a collision-limit estimate on CCSD(T)//PBE0-D3(BJ) run on the gas-phase reaction GeCl2(NH2)2 → GeCl2(NH2) + NH2 (remark: not checked against measurements) finished: log10 of an upper bound on the high-pressure rate constant in s⁻¹ (200 °C) = -21.3, log10 of an upper bound on the high-pressure rate constant in s⁻¹ (300 °C) = -14.3, log10 of an upper bound on the high-pressure rate constant in s⁻¹ (400 °C) = -9.5
r2SCAN+rVV10 run on amorphous Ta3N5, reaction Ta-N + HF → Ta-F + H-N of one molecule with one Ta-N bond, at one 1.91 Å bond picked as typical, with the attacked Ta bonded to 5 N, and the leaving N to 3 Ta at angles of 118° and 127° to the bond (remark: a learned potential made the glass) finished: theoretical gap of the cell at Γ (before the molecule comes) = 1.72 eV
transition-state theory on optB88-vdW//r2SCAN+rVV10 run on Mo(110) (clean surface), reaction [O]* + MoCl5 → Cl* + [O]MoCl4 at a full inhibitor layer of butanoic acid (bound by nPrCOOH → C4H7O* + O* + ½ H2; 3.9 per nm²), surface cell area 1.54 nm², p = 10 Pa (remark: not checked against measurements; the adsorbed precursor is ionized, so this holds only at about one per cell; with estimated vibrations) finished: Arrhenius activation energy of the reaction from the adsorbed state (400 °C) = 0.89 eV, log10 of the rate constant of the reaction from the adsorbed state in s⁻¹ (400 °C) = 5.4
PBEsol run on Co [No. 194], cleavage fracture along a (0001) sheet of H_i defects, H coverage of the plane 19.12 atoms nm⁻² or 1 per primitive 1×1 cell, no net cell charge, cleavage through a 1.98 Å interlayer gap finished: rigid separation energy (rigidly separated, far apart) = 3.681 J/m²
r2SCAN+rVV10 run on amorphous Si3N4 bearing 4.3 fluorine atoms and 4.3 NH groups per square nanometer, inhibitor layer of aniline (bound by aniline → C6H6N* + H*, opening a bond of the surface), 1.16 nm² surface unit cell, packing density 0.9 molecules/nm² (remark: one patch of a glass that a learned potential made; the slab has a lower form; this layer may not form) finished: highest occupied level of the slab (relative to vacuum) = -5.80 eV, lowest unoccupied level of the slab (relative to vacuum) = -1.62 eV
PBEsol ΔSCF on r2SCAN+rVV10 geometries run on H–Si(100)(2×1) with one Si–H bond per dimer atom, C atom (in C5H6F3O2; bonded to H, O and 2 C) of reacted trifluoroacetylacetone (enol) (turned into C5H6F3O2 (with H from the slab, on Si)), coverage = 0.85/nm2 (remark: its lab check passed, but had no case like this; other products may be lower) finished: core-level C 1s binding energy (from the vacuum level of the adsorbate-free surface, calibrated to one measured line) = 291.65 eV
ωB97M-V//PBE0-D3(BJ) run on gas-phase reaction PI3 → PI2 + I finished: bond dissociation enthalpy at 298 K = 171.6 kJ/mol, Gibbs energy of reaction at 298 K and 1 bar = 130 kJ/mol, Gibbs energy of reaction at 500 K and 1 bar = 101 kJ/mol, Gibbs energy of reaction at 700 K and 1 bar = 72 kJ/mol
r2SCAN on r2SCAN+rVV10 geometries run on bare monoclinic-phase HfO2 (-111) substrate, C atom (bonded to 3 H and C; one of 2 alike) of intact adsorbed ZnEt2, coverage = 0.76/nm2 finished: Bader charge of C (ground state) = 0.05 e, Bader charge of C (with the core hole, counting its charge) = -1.08 e, adsorbate's gain of Bader electrons with the core hole (which overstates the charge transfer) = 0.14, range of the initial-state C 1s shifts over the like atoms (highest less lowest) = 0.07 eV
RPBE on rescaled r2SCAN geometries run on Os [No. 194], isolated [10-10] wire in vacuum, 1.65 nm in diameter,, 72 atoms per unit cell, T = 300 K, transport along the wire axis (remark: not checked against measurements; the k-mesh may miscount a channel) finished: ballistic conductance = 12.7 G₀, ballistic conductance per cross-sectional area = 0.454 ×10¹⁵ S/m², ratio to the bulk's ballistic conductance per area = 0.406, ratio to the bulk's conductivity (at the same constant relaxation time) = 0.0946
PBEsol run on (Nd, Ta) co-doped rutile TiO2 with 1 Nd and 1 Ta on Ti sites in 8 formula units, most stable configuration found, fully relaxed cell, P1 symmetry (remark: not checked against measurements; functionals give different forms of the rutile cell) finished: lowest zone-center optical phonon (24-atom cell, no LO-TO splitting) = 60 cm-1, highest zone-center optical phonon (24-atom cell, no LO-TO splitting) = 866 cm-1
HSE06 on r2SCAN geometries run on a-InGaZnO (In:Ga:Zn = 3:1:2), O atom (neighbours Ga at 1.84 Å (which has 4 O), Ga at 1.87 Å (4 O), Ga at 2.04 Å (5 O); H at 2.11 Å; 2.11 Å from the defect) at interstitial H (charge -1; as H on metal; nearest metals In at 1.7 Å, Ga at 1.9 Å, Zn at 2.9 Å, Ga at 3.0 Å and Ga at 3.2 Å) (remark: such values missed their lab check; a learned potential made the glass; usually not the lowest form at this charge) finished: quadrupole coupling C_Q of ¹⁷O = 6.32 MHz, field-gradient asymmetry η = 0.33
r2SCAN on r2SCAN+rVV10 geometries run on bare W(110) slab, C atom (in C6H6N; bonded to H and 2 C, and to 2 W of the surface) of the adsorbed product of the step aniline → NHPh* + H* (aniline dissociates at a bond to H), coverage = 0.88/nm2 (remark: the product may have lower forms) finished: Bader charge of C (ground state) = -0.26 e, Bader charge of C (with the core hole, counting its charge) = -1.20 e, adsorbate's gain of Bader electrons with the core hole (which overstates the charge transfer) = 0.83
RPBE on r2SCAN+rVV10 geometries run on In single atom on pristine GaSe monolayer, free-standing (remark: not checked against measurements) finished: barrier to pass through the sheet from where it lands = 2.66 eV
r²SCAN run on low-density a-InGaZnO4 (ρ = 5.53 g/cm³), O atom (bonded to 1 In and 2 Ga; 3.68 Å from the defect) at interstitial H (charge -1; as H on metal; nearest metals Ga at 1.5 Å, Ga at 2.5 Å, Zn at 2.8 Å, Ga at 3.3 Å and Ga at 3.4 Å) (remark: not checked against measurements; a learned potential made the glass; usually not the lowest form at this charge; includes a lasting rearrangement of the glass; without the cell's charged background, about 0.2 eV higher per unit of positive charge; with the core hole its sign may differ) finished: initial-state O 1s binding-energy shift (relative to its element's mean in the defect-free film) = 0.38 eV, initial-state O 1s binding-energy shift (relative to the same atom without the defect) = -0.09 eV
ωB97M-V//r2SCAN+rVV10 run on clean bixbyite In2O3(111), reaction In* + Al(CH3)3(g) → [1 Al in In's place]* + In(CH3)3(g) at a top In atom (originally bonded to 5 O), surface area of 1.78 nm² per cell (remark: not checked against measurements) finished: reaction energy of the conversion = -1.61 eV
r²SCAN run on Pt [No. 225], Co_Pt at the unstable stacking fault along the 1/6[11-2] slip path on (111) (remark: not checked against measurements; this method probably overstates the magnetism) finished: segregation energy (on the site nearest the fault plane, negative if bound) = 0.153 eV, segregation energy (on the lowest site near the fault, negative if bound) = -0.032 eV, change in the fault energy per 1% of sites (estimated for a dilute random solution) = 2.0 mJ/m²
r2SCAN+rVV10 run on fluorinated rutile SnO2(110), with 4.7 terminal F and 4.7 bridging F per nm², etch step *SnF + HF(g) → *SnF-F + H (on 1 O) (HF splitting its H-F bond), simulation cell of 1.29 nm² (remark: sensitive to the slab's thickness) finished: change in the cell's outward dipole (with the products adsorbed, from the surface before the step) = 0.16 e Å
ωB97M-V//ωB97X-D3(BJ) run on gas-phase dissociative electron attachment e⁻ + Ga(C5Me5)Me2 → Ga(C5Me5)Me + CH3⁻ (remark: not checked against measurements) finished: thermochemical threshold energy at 0 K = 2.97 eV
r²SCAN run on twin boundary along (213) in the β phase of tin (remark: this method missed its lab check; r2SCAN puts another bulk phase lower; a lower structure may exist; may depend on the cell's size; sensitive to the k-points) finished: grain boundary energy = 0.235 J/m², excess volume per area = 0.34 Å
r2SCAN+rVV10//rev-vdW-DF2 run on reaction HI* → H* + I* on Al-terminated θ-CuAl2(001) precovered with 13.7 O per nm², in-plane cell area 1.46 nm² (remark: the same calculation in rev-vdW-DF2 missed its lab check on clean surfaces' barriers; the surface itself rearranges; the layer rearranges into a lower form than its reference; an adsorbed state may be short-lived; the layer has a lower arrangement that the search missed; the barrier may be far too high, as the path may not begin at the reactant's lowest pose; the saddle has no imaginary mode on a rigid slab; counts from the reactant's rearranged layer; the top may be too high, as its layer is in a higher form than the reactant's; may include a further rebuilding of the surface; the saddle is mainly another motion than the bond's breaking) finished: activation barrier from the adsorbed reactant = 0.99 eV
r²SCAN run on RhSi [No. 62], V_Si–N complex, nitrogen with 2 Si and 3 Rh in its coordination shell finished: vibrational energy ħω of N in the fixed host (lowest of three modes) = 35 meV, vibrational energy ħω of N in the fixed host (middle of three modes) = 47 meV, vibrational energy ħω of N in the fixed host (highest of three modes) = 60 meV
optB88-vdW//rev-vdW-DF2 run on splitting of surface-bound SiH into adsorbed hydrogen and silicon atoms on Ir(111) (remark: not checked against measurements) finished: reaction energy (each species adsorbed separately) = 0.03 eV
rev-vdW-DF2//r2SCAN+rVV10 run on methylated a-SiO2 (SiOCH model) with 2.8 Si-CH3 and 1.4 OH per nm², reaction O-H* + Ru(EtCp)2 → O-Ru(EtCp)* + EtCpH (Ru(EtCp)2 = bis(ethylcyclopentadienyl)ruthenium) at a full inhibitor layer of butyltrihydroxysilane (bound by Si(nBu)(OH)3 → SiC4H11O3* + H*; 2.8 per nm²), less one molecule per cell,, A = 1.45 nm² per cell (remark: not checked against measurements; one patch of a glass that a learned potential made; the slab may have a lower form) finished: transition-state energy (relative to the separated reactants) = 2.08 eV, activation barrier (from the adsorbed state) = 2.90 eV, shift of the transition-state energy by the inhibitor (inhibited less uninhibited surface, each at its best site) = 0.88 eV, reaction energy (from the separated reactants to the adsorbed products) = 1.21 eV, reaction energy (from the separated reactants to the separated products) = 2.07 eV
ωB97X-D3(BJ) run on gaseous PdOCl⁺, triplet, cation of: chlorooxopalladium finished: harmonic wavenumber (mode 1 of 4 in ascending order) = 78 cm-1, harmonic wavenumber (mode 2 of 4 in ascending order) = 107 cm-1, harmonic wavenumber (mode 3 of 4 in ascending order) = 228 cm-1, harmonic wavenumber (mode 4 of 4 in ascending order) = 616 cm-1